Simulation summary

N on O's site near the interface of amorphous HfO2 on amorphous InGaZn4O7 (2.8 Å into the amorphous HfO2 from interface 2, at a site bonded to 3 Hf + 1 Zn) was studied in hybrid DFT (HSE06) (remark: one site in one model; a metastable level; not converged with the cell's size; this method missed its lab check), where its thermodynamic charge-state transition energy (0/-1) measured from the valence band top of amorphous InGaZn$_4$O$_7$ equals 1.75 eV, its (0/-1) charge transition level below the CBM of amorphous InGaZn$_4$O$_7$ equals 0.72 eV, its thermodynamic charge-state transition energy (0/-1) measured from the valence band top of amorphous HfO$_2$ equals 1.69 eV and its (0/-1) charge transition level below the CBM of amorphous HfO$_2$ equals 3.86 eV.